{"compound": "NbMoAs₄", "space_group": "Cm, no. 8", "method": "PBE", "volume [Å³ per atom]": 18}
{"compound": "RuNi₂Cu", "space_group": "R3m, no. 160", "method": "PBEsol", "E_form [eV/atom]": 0.1}